At the r2SCAN meta-GGA level, lithium zirconium oxide (Li<sub>8</sub>ZrO<sub>6</sub>) (space group R-3, no. 148) shows a number of 4d electrons per zirconium atom in filled states of 1.9, a mean energy of the filled zirconium 4d states measured from the valence band edge of -2.48 eV, a number of 2p electrons per oxygen atom in filled states of 5.3 and a mean energy of the filled oxygen 2p states measured from the valence band edge of -1.36 eV.

At the HSE06 hybrid DFT level, AgHg<sub>2</sub>AsO<sub>4</sub> (space group Pbam, no. 55) shows a calculated smallest direct gap of 1.87 eV, a calculated band gap with SOC of 1.88 eV and a calculated direct band gap with SOC of 1.88 eV.

At the r2SCAN+rVV10 shifted to the HSE06 gap level, Na2CaHgSb2 (space group Pmc21) shows a long-wavelength index of refraction of 3.61, a high-frequency dielectric constant ε<sub>∞</sub> of 13.0, a n at 589 nm of 4.33, a birefringence Δn at long wavelengths of 0.304, a refractive-index anisotropy at 589 nm of 0.607 and a photon energy hν at the 1 per micron onset of direct absorption of 0.61 eV.

According to r2SCAN meta-GGA, intermetallic YMg<sub>2</sub>Zn (space group Cmcm, no. 63) has an elastic modulus c<sub>11</sub> of 62.2 GPa, an elastic modulus c<sub>12</sub> of 44.6 GPa, an elastic modulus c<sub>13</sub> of 52.7 GPa, an elastic modulus c<sub>22</sub> of 93.1 GPa, an elastic modulus c<sub>23</sub> of 25.3 GPa and an elastic modulus c<sub>33</sub> of 74.9 GPa.

At the r2SCAN meta-GGA level, Au<sub>2</sub>B<sub>2</sub>Se<sub>3</sub>S (space group C2, no. 5) shows a mean energy of the filled sulfur 3p states measured from the valence band edge of -4.92 eV.

According to HSE06 hybrid DFT, Zr2N2Te (space group Immm) has a calculated smallest direct gap of 1.28 eV, a calculated band gap with SOC of 1.08 eV and a calculated direct band gap with SOC of 1.20 eV.

At the r2SCAN meta-GGA level, intermetallic FeNiIr<sub>4</sub>Ga<sub>2</sub> (space group P4/mmm, no. 123) shows a Fe 3d contribution to N(E<sub>F</sub>) in states per eV per Fe atom of 0.54, a Ni 3d contribution to N(E<sub>F</sub>) in states per eV per Ni atom of 1.87, an Ir 5d contribution to N(E<sub>F</sub>) in states per eV per Ir atom of 0.56, a Ga 4s contribution to N(E<sub>F</sub>) in states per eV per Ga atom of 0.011 and a Ga 4p contribution to N(E<sub>F</sub>) in states per eV per Ga atom of 0.097.

At the r2SCAN meta-GGA level, the 193Ir Mössbauer spectrum of intermetallic BaIrIn<sub>5</sub> (space group P4/mmm, no. 123) shows an isomer shift (IS) at the Ir site relative to Ir metal of -0.64 mm/s.

According to r2SCAN meta-GGA, intermetallic CaIr<sub>2</sub>Al<sub>9</sub> (space group P6/mmm, no. 191) has a resistivity–mean free path product along the worst axis of 35.0 ×10⁻¹⁶ Ω m².

According to r2SCAN+rVV10, C<sub>8</sub>H<sub>18</sub>Cl<sub>4</sub>N<sub>2</sub>O<sub>4</sub>Pt (space group P2<sub>1</sub>/c, no. 14) has a number of 2p electrons per carbon atom in filled states of 2.6, a mean energy of the filled carbon 2p states measured from the valence band edge of -6.08 eV, a number of 2p electrons per oxygen atom in filled states of 4.6, a mean energy of the filled oxygen 2p states measured from the valence band edge of -4.77 eV, a number of 3p electrons per chlorine atom in filled states of 5.5 and a mean energy of the filled chlorine 3p states measured from the valence band edge of -2.73 eV.

At the r2SCAN meta-GGA level, lithium magnesium rhodium oxide (Li<sub>4</sub>MgRh<sub>3</sub>O<sub>8</sub>) (space group R-3m, no. 166) shows a calculated band gap E<sub>g</sub> of 0.00 eV.

At the r2SCAN meta-GGA level, LaMgPd5P2 (space group P4/mmm) shows a mean Bader atomic volume of lanthanum of 19.2 Å^3, a mean Bader atomic volume of magnesium of 5.7 Å^3, a mean Bader atomic volume of palladium of 18.4 Å^3 and a mean Bader atomic volume of phosphorus of 15.7 Å^3.

At the r2SCAN+U level, LiTiSi<sub>2</sub>O<sub>6</sub> pyroxene shows a Curie point temperature of 2.4 K, a T<sub>MF</sub> of 4.4 K, a Curie–Weiss temperature of 4.4 K, a magnon band width of 4.5 meV, a spin wave stiffness parameter D<sub>sw</sub> of 5.4 meV Å² and an exchange stiffness A of 0.02 pJ/m.

According to r2SCAN meta-GGA, sodium thallium copper fluoride (NaTl<sub>2</sub>CuF<sub>8</sub>) (space group P-1, no. 2) has a DOS at the Fermi level (SOC included) of 0.18 per eV per atom.

At the r2SCAN+rVV10 level, La<sub>6</sub>Ge<sub>2</sub>SiSe<sub>3</sub> (space group C2/m, no. 12) shows a La–Si nearest-neighbor distance of 3.05 angstrom, a La–Ge nearest-neighbor distance of 3.06 angstrom and a La–Se nearest-neighbor distance of 3.14 angstrom.

At the r2SCAN+rVV10 level, Rb2PdI3F (space group Amm2) shows a formation enthalpy of -1.39 eV atom⁻¹.